When MgCdZnO$_{3}$ (space group Cm, No. 8) is calculated with r²SCAN+D3(BJ), the electron effective mass is 0.23 electron masses.